Computed values

[PBEsol] MnAu5Cu6 [Immm, no. 71]: V/N = 14.0 Å^3/atom
[r2SCAN] CdSe [P4_2/mnm, no. 136]: elastic stiffness c11 = 42.61 GPa, elastic stiffness c12 = 50.55 GPa, elastic stiffness c13 = 42.40 GPa, elastic stiffness c33 = 82.89 GPa, elastic stiffness c44 = 11.32 GPa
[HSEsol] Ti3MoS4Se2Te2 [Cm]: calculated band gap = 0.25 eV
[PBEsol] scheelite-type BaWO4 [I41/a], Gd substituting for W, 1 in 4: ΔE_sub = 5.52 eV
[PBEsol] MgCd3SeTe3 [P3m1, no. 156]: bulk modulus B = 42 GPa
[r2SCAN] Co3NiAg2Al6 [I4mm, no. 107]: DOS near EF (about ±0.4 eV) = 0.271 states/eV per atom, spin polarization P close to the Fermi level = 16.60 %, shear modulus (VRH average) = 76.56 GPa, Young's modulus (Voigt–Reuss–Hill average) = 194.6 GPa, maximum spin magnetic moment on a single atom = 1.063 Bohr magnetons, energy of mixing ΔE_mix (reference states: Co2AgAl3 and Ni2AgAl3, both in space group P4/mmm) = -17.54 meV atom⁻¹
[r2SCAN] La2MnZnN [P4/mmm, no. 123], neutral La vacancy, 30 atoms per supercell, pure elements as reference: ΔEf = 3.30 eV
[r2SCAN] (1 0 0)-oriented RuB2 surface [Pmmn, no. 59], t_film = 18.5 Å: average nearest-neighbor distance = 1.912 angstrom, film thickness (nucleus to nucleus) = 17.06 angstrom, minimum nearest-neighbour distance = 1.708 angstrom